Calculated properties

Zn2SnO4 (P4122), interstitial Cu | r2SCAN with HSE06 band edges (remark: a lower state may be missing; less sure for a partly filled d or f shell; an unsure finite-size correction; the carriers may be the host's own; a charge may not be stable; the host's gap may be too narrow) | ε(3+/2+) − E_v: 0.35 eV | E_c − ε(3+/2+): 2.92 eV
freestanding (001)-oriented ZrO2 thin film 6 cation layers thick, cut from the ferroelectric orthorhombic Pca2_1 phase, 1×2 slab, polar c axis, OH⁻ and H⁺ adsorbed on the positive and negative faces respectively (2 each), 2 La-for-Zr substitution and 1 O vacancy, counts per 53 Å² cell, dopants mid-slab | one-shot HSE06 on r2SCAN+rVV10 orbitals and geometries (remark: not checked against measurements; the doped film is only metastable; includes a rearrangement of a face) | dopant solution energy (source: hexagonal La2O3, sink: monoclinic ZrO2): 0.008 eV per La
α-cristobalite SiO2(101) with 4.9 single silanols per nm², band of the Si-O stretch of OH bonded to Si (the higher in wavenumber of 2 such; one mode per cell) at the reacting site after the step O-SiH3* + H2O → O-SiH2(OH)* + H2 (earlier: SiH3(NiPr2) binds at O-H and loses NiPr2 as HNiPr2), 1.6 nm² cell | rev-vdW-DF2 (remark: such values missed their lab check in r2SCAN+rVV10; the product may have lower forms) | band position (harmonic approximation): 924 cm⁻¹
YAG (YAG), interstitial Ag, at the chemical-potential limit giving the lowest formation energy, Δμ(Ag) = 0 eV (elemental reference) | r2SCAN with HSE06 band edges (remark: a lower state may be missing; an unsure finite-size correction; not checked against measurements) | charge-state +3 formation energy (E_F at the VB maximum): -0.04 eV
TaC (Fm-3m), Be migration by the vacancy mechanism, on Ta's site, paired with a vacancy of Ta | RPBE on r2SCAN geometries (remark: not checked against measurements; the lowest pair isn't fully relaxed; activation energies built on it missed their lab check) | barrier to long-range 3D migration: 3.96 eV | peak energy of the highest impurity–vacancy exchange step, measured from the most strongly bound impurity–vacancy pair: 3.96 eV
reaction Ru(cymene)(tmm)* → Ru(cyclo[C(CH(CH3)2)CHCHC(CH2)CHCH])(tmm)* + H* on Ru(0001) precovered with 1.9 tmm per nm², 1.59 nm² cell, cymene: p-cymene, tmm: trimethylenemethane | rev-vdW-DF2 (remark: the barrier may be too high, as the path starts above the reactants' lowest state) | TS C···H distance (bond cleavage): 1.44 Å | modulus of the imaginary harmonic frequency of the transition structure on a rigid slab: 868 cm⁻¹ | net Bader charge of the adsorbate at the transition state: -0.26 e | zero-point vibrational energy correction to the forward reaction barrier: -0.22 eV
amorphous In-Ga-Zn-O (In:Ga:Zn = 3:2:1), In atom (bonded to 5 O and 1 H; to 5 O without the defect; 2.24 Å from the defect) at an O vacancy holding one H (charge +1; as H on metal; the missing O was bonded to 2 In, 1 Ga and 1 Zn; nearest metals Ga at 1.8 Å, Zn at 2.1 Å, In at 2.2 Å, In at 2.5 Å and In at 3.4 Å) | r²SCAN (remark: such values missed their lab check, which had only other elements; a learned potential made the glass) | ¹¹⁵In quadrupolar coupling constant C_Q: -231 MHz | EFG asymmetry parameter η: 0.58
amorphous In-Ga-O with In:Ga = 3:1, Ga atom (bonded to 5 O; to 6 O without the defect; 2.23 Å from the defect) at an O vacancy (charge +2; the missing O was bonded to 2 In and 2 Ga; nearest metals Ga at 2.2 Å, Ga at 2.3 Å, In at 2.3 Å, In at 2.4 Å and Ga at 3.6 Å) | LAK on r2SCAN geometries (remark: such values missed their lab check; a learned potential made the glass) | C_Q(⁷¹Ga): 18.9 MHz